DFT results

amorphous Si3N4 with 4.3×10¹⁴ cm⁻² NH2 and 4.3×10¹⁴ cm⁻² NH, reaction N-H* + SiHCl3 → N-SiHCl2* + HCl, 1.16 nm² periodic slab, gas held at 10 Pa by transition-state theory on ωB97M-V//r2SCAN+rVV10 (remark: r2SCAN+rVV10 missed its lab check on sticking probabilities; a lower path may exist; an adduct forms first, over the path's highest saddle; includes a surface proton's move; its edge-sharing tetrahedra may be unusually reactive; one patch of a glass that a learned potential made; the adsorbed by-product has given its proton to another atom; the slab has a lower form) -> log10 of the net rate per site in s⁻¹, ignoring competing reactions (150 °C) 1.4, log10 of the net rate per site in s⁻¹, ignoring competing reactions (250 °C) 1.0, log10 of the net rate per site in s⁻¹, ignoring competing reactions (350 °C) 0.7, log10 of the net rate per site in s⁻¹, ignoring competing reactions (450 °C) 0.5
methylated amorphous SiO2 (a model of SiOCH), with 2.8 Si-CH3 and 1.4 OH per nm², carrying the product of O-H* + Mo(cht)(CO)3 → O-Mo(CO)3(cht·H)*, reaction Mo(CO)3(cht·H)* + H2 → MoH(CO)3(cht·H)* + H* (with that H on an atom that held the fragment), 1.45 nm² cell, gas at 10 Pa by transition-state theory on r2SCAN+rVV10 (remark: not checked against measurements; a by-product's leaving isn't counted; a higher saddle may lie on the way; a product has no bond to the surface, and might desorb; one patch of a glass that a learned potential made; other bonds change too; the precursor's own reaction is doubtful; the product can fall back, so it assumes a further step that takes 1 s; the slab may have a lower form; with estimated vibrations) -> log10 of the net rate per site in s⁻¹, ignoring competing reactions (150 °C) -15.2, log10 of the net rate per site in s⁻¹, ignoring competing reactions (250 °C) -14.6, log10 of the net rate per site in s⁻¹, ignoring competing reactions (350 °C) -14.2, log10 of the net rate per site in s⁻¹, ignoring competing reactions (450 °C) -13.9
amorphous WO3 with 4.1 OH per nm² (a model of tungsten's native oxide), carrying the product of O-H* + Mo(NtBu)2(NMe2)2 → O-Mo(NtBu)2(NMe2)* + HNMe2, reaction Mo(NtBu)2(NMe2)* + H2 → MoH(NtBu)(NHtBu)(NMe2)*, 1.46 nm² cell, gas at 10 Pa by transition-state theory on rev-vdW-DF2//r2SCAN+rVV10 (remark: not checked against measurements; one patch of a glass that a learned potential made; the precursor's own reaction is doubtful; the product can fall back, so it assumes a further step that takes 1 s; with estimated vibrations) -> log10 of the net rate per site in s⁻¹, ignoring competing reactions (150 °C) -15.6, log10 of the net rate per site in s⁻¹, ignoring competing reactions (250 °C) -12.2, log10 of the net rate per site in s⁻¹, ignoring competing reactions (350 °C) -11.4, log10 of the net rate per site in s⁻¹, ignoring competing reactions (450 °C) -11.5
TiN(111), with a full layer of O in the places of the next N, and H on one O in three, reaction O-[C6H11]* + HfCl4 → O-HfCl3* + [C6H11]Cl at a full inhibitor layer of 3-hexyne (bound by hexyne + H* → C6H11*; 3.1 per nm²), less one molecule per cell,, 1.62 nm² cell, gas at 10 Pa by transition-state theory on r2SCAN+rVV10 (remark: not checked against measurements; from a constrained structure, not a true saddle; the final products' energy is unknown; with estimated vibrations) -> log10 of the net rate per site in s⁻¹, ignoring competing reactions (150 °C) -38.7, log10 of the net rate per site in s⁻¹, ignoring competing reactions (250 °C) -31.6, log10 of the net rate per site in s⁻¹, ignoring competing reactions (350 °C) -26.8
a-HfO2 slab with 6.7 surface OH per nm², reaction [C5H7O2]* + HfCl4 → Cl* + [C5H7O2]HfCl3* at a full inhibitor layer of acetylacetone (enol) (bound by Hacac + OH* → C5H7O2* + H2O; 3.3 per nm²), 1.19 nm² periodic slab, gas held at 10 Pa by transition-state theory on HSE06-D3(BJ)//r2SCAN+rVV10 (remark: not checked against measurements; from a constrained structure, not a true saddle; in the adsorbed product the ligand only bridges to the surface; one patch of a glass that a learned potential made; the product can fall back, so it assumes a further step that takes 1 s; the top may be a constrained point on the way into the layer; with estimated vibrations) -> log10 of the net rate per site in s⁻¹, ignoring competing reactions (350 °C) 2.2
clean Cu(111), reaction [C4H9S]* + Ru(acac)2(CO)2 → acac* + [C4H9S]Ru(acac)(CO)2 (Ru(acac)2(CO)2 = bis(acetylacetonato)dicarbonylruthenium) at a full inhibitor layer of butanethiol (bound by BuSH → C4H9S* + ½ H2; 6.1 per nm²), 1.48 nm² periodic slab, gas held at 10 Pa by transition-state theory on rev-vdW-DF2//r2SCAN+rVV10 (remark: not checked against measurements; a structure isn't fully relaxed; a surface atom is drawn up, over an unknown barrier; an inhibitor lifts off the surface, over an unknown barrier; from a constrained structure, not a true saddle; the final products' energy is unknown; with estimated vibrations) -> log10 of the net rate per site in s⁻¹, ignoring competing reactions (150 °C) -46.2, log10 of the net rate per site in s⁻¹, ignoring competing reactions (250 °C) -37.8, log10 of the net rate per site in s⁻¹, ignoring competing reactions (350 °C) -32.0
bare Ru(0001), reaction Hf(NMe2)4 → Hf(NMe2)3* + NMe2* (Hf(NMe2)4 = tetrakis(dimethylamido)hafnium) at a full inhibitor layer of octylphosphonic acid (bound by OctPO3H2 → PC8H18O3* + ½ H2; 5.7 per nm²), 1.57 nm² cell, gas at 10 Pa by transition-state theory on r2SCAN+rVV10 (remark: not checked against measurements; a structure isn't fully relaxed; a surface atom is drawn up, over an unknown barrier; from a constrained structure, not a true saddle; the final products' energy is unknown; with estimated vibrations) -> log10 of the net rate per site in s⁻¹, ignoring competing reactions (150 °C) -86.7, log10 of the net rate per site in s⁻¹, ignoring competing reactions (250 °C) -71.4, log10 of the net rate per site in s⁻¹, ignoring competing reactions (350 °C) -61.0
amorphous MoO3 with 4.1 OH/nm² (model of the native oxide on Mo), reaction O-[C4H12NSi]* + MoCl5 → O-MoCl4* + [C4H12NSi]Cl at a full inhibitor layer of bis(dimethylamino)dimethylsilane (bound by SiMe2(NMe2)2 + H* → SiC4H12N* + C2H7N; 2.0 per nm²), less one molecule per cell,, 1.46 nm² periodic slab, gas held at 10 Pa by transition-state theory on HSE06-D3(BJ)//r2SCAN+rVV10 (remark: not checked against measurements; an unconfirmed saddle; one patch of a glass that a learned potential made; with estimated vibrations) -> log10 of the net rate per site in s⁻¹, ignoring competing reactions (250 °C) -3.6, log10 of the net rate per site in s⁻¹, ignoring competing reactions (400 °C) -2.6, log10 of the net rate per site in s⁻¹, ignoring competing reactions (550 °C) -2.2
Cu2O(100) with 5.6 bridging OH per nm² (a model of copper's native oxide), carrying the product of O-H* + Mo(NMe2)4 → O-Mo(NMe2)3* + HNMe2, reaction Mo(NMe2)3* + H2 → MoH(NMe2)2* + HNMe2, 1.43 nm² periodic slab, gas held at 10 Pa by transition-state theory on HSE06-D3(BJ)//r2SCAN+rVV10 (remark: not checked against measurements; a structure isn't fully relaxed; its electronic state is in doubt) -> log10 of the net rate per site in s⁻¹, ignoring competing reactions (150 °C) -11.6, log10 of the net rate per site in s⁻¹, ignoring competing reactions (250 °C) -9.0, log10 of the net rate per site in s⁻¹, ignoring competing reactions (350 °C) -7.2, log10 of the net rate per site in s⁻¹, ignoring competing reactions (450 °C) -6.0
clean Co(0001), reaction [C4H7O]* + MoCl5 → Cl* + [C4H7O]MoCl4* at a full inhibitor layer of butanal (bound by butanal → C4H7O* + ½ H2; 6.1 per nm²), 1.47 nm² periodic slab, gas held at 10 Pa by transition-state theory on rev-vdW-DF2//r2SCAN+rVV10 (remark: not checked against measurements; a structure isn't fully relaxed; an upper limit; from a constrained structure, not a true saddle; the adsorbed precursor is ionized, so this holds only at about one per cell; the final products' energy is unknown; the top may be a constrained point on the way into the layer; the true top may be higher; with estimated vibrations) -> log10 of the net rate per site in s⁻¹, ignoring competing reactions (250 °C) -29.7, log10 of the net rate per site in s⁻¹, ignoring competing reactions (400 °C) -23.3, log10 of the net rate per site in s⁻¹, ignoring competing reactions (550 °C) -19.2
w-CoO(0001) with a bridging OH density of 5.7 × 10¹⁴ cm⁻² (Co native oxide model), reaction [C4H9S]* + Ru(tmm)(CO)3 → [C4H9S]Ru(tmm)(CO)2* + CO (Ru(tmm)(CO)3 = tricarbonyl(trimethylenemethane)ruthenium) at a full inhibitor layer of butanethiol (bound by BuSH + OH* → C4H9S* + H2O; 5.7 per nm²), less one molecule per cell,, 1.40 nm² periodic slab, gas held at 10 Pa by transition-state theory on HSE06-D3(BJ)//r2SCAN+rVV10 (remark: not checked against measurements; from a constrained structure, not a true saddle; the final products' energy is unknown; with estimated vibrations) -> log10 of the net rate per site in s⁻¹, ignoring competing reactions (150 °C) -49.1, log10 of the net rate per site in s⁻¹, ignoring competing reactions (250 °C) -39.8, log10 of the net rate per site in s⁻¹, ignoring competing reactions (350 °C) -33.5
clean W(110), reaction Ta(NtBu)(NMe2)3 → C10H26N4Ta* + H* (by C-H scission; Ta(NtBu)(NMe2)3 = (tert-butylimido)tris(dimethylamido)tantalum) at a full inhibitor layer of butanethiol (bound by BuSH → C4H9S* + ½ H2; 6.1 per nm²), less one molecule per cell,, 1.48 nm² periodic slab, gas held at 10 Pa by transition-state theory on optB88-vdW//r2SCAN+rVV10 (remark: not checked against measurements; from a constrained structure, not a true saddle; the final products' energy is unknown; the reference layer relaxed to a lower form; with estimated vibrations) -> log10 of the net rate per site in s⁻¹, ignoring competing reactions (150 °C) -31.1, log10 of the net rate per site in s⁻¹, ignoring competing reactions (250 °C) -26.5, log10 of the net rate per site in s⁻¹, ignoring competing reactions (350 °C) -23.3
bare NiAl(110), reaction Hf(MeCp)2Me(OMe) → Hf(MeCp)2(OMe)* + Me* (Hf(MeCp)2Me(OMe) = methoxo(methyl)bis(methylcyclopentadienyl)hafnium), 0.92 nm² cell, gas at 10 Pa by transition-state theory on r2SCAN+rVV10 (remark: this method missed its lab check on sticking probabilities; the product can fall back, so it assumes a further step that takes 1 s; with estimated vibrations) -> log10 of the net rate per site in s⁻¹, ignoring competing reactions (150 °C) -6.2, log10 of the net rate per site in s⁻¹, ignoring competing reactions (250 °C) -8.3, log10 of the net rate per site in s⁻¹, ignoring competing reactions (350 °C) -9.7, log10 of the net rate per site in s⁻¹, ignoring competing reactions (450 °C) -10.7
a-TiO2 slab with 4.1 surface OH per nm², reaction HfCl4 → HfCl4* (between the inhibitors) at a full inhibitor layer of trimethoxy(propyl)silane (bound by Si(nPr)(OMe)3 + H* → SiC5H13O2* + CH4O; 2.0 per nm²), 1.46 nm² periodic slab, gas held at 10 Pa by transition-state theory on r2SCAN+rVV10 (remark: not checked against measurements; from a constrained structure, not a true saddle; one patch of a glass that a learned potential made; the product can fall back, so it assumes a further step that takes 1 s; the top may be a constrained point on the way into the layer; with estimated vibrations) -> log10 of the net rate per site in s⁻¹, ignoring competing reactions (250 °C) 3.5, log10 of the net rate per site in s⁻¹, ignoring competing reactions (350 °C) 2.0